First-principles data

- L12 TiPd3: PBEsol K_0 208 GPa
- Ge7Si3 (space group R3m): PET-OMat-S (machine-learned potential) K_0 65 GPa
- spinel cadmium chromite: PBEsol K_0 184 GPa
- SnWO5 (space group Cc): PBEsol K_0 97 GPa
- CdZn5S5Se (space group P3m1): PBE K_0 64 GPa
- B3 silver bromide: SevenNet-0 (machine-learned potential) K_0 31 GPa [measured: AgBr (rock salt, Fm-3m): bulk modulus 40.5 GPa (single crystal, 300 K, adiabatic, from single-crystal elastic constants, ultrasonic pulse)]
- HfZrSn2O8 (space group P2): MACE-MPA-0 (machine-learned potential) K_0 154 GPa
- YScAlN3 (space group Cmmm): PET-OMat-S (machine-learned potential) K_0 160 GPa
- Zr2AlBiTe2 (space group P-4m2): MACE-MPA-0 (machine-learned potential) K_0 79 GPa
- rock-salt potassium fluoride: SCAN K_0 38 GPa [measured: bulk modulus 30.5 GPa (rocksalt, 293 K)]
- Ge3As4 (space group Fd-3m): PET-OMAD-S (machine-learned potential) K_0 66 GPa
- Al2SeS (space group R3m): SevenNet-l3i5+D3(BJ) (machine-learned potential) K_0 27 GPa
- Mo3Ag (space group Pm-3n): LDA K_0 261 GPa
- Ga2PBr (space group R3m): LDA K_0 30 GPa
- WTa3O8 (space group Cmmm): MACE-MPA-0 (machine-learned potential) (remark: doubtful: it relaxed to a cell whose proportions differ from the given one's by over 8%) K_0 214 GPa
- face-centered cubic titanium: PBE K_0 107 GPa [measured: Ti (P63/mmc): bulk modulus 105.1 GPa (isothermal)]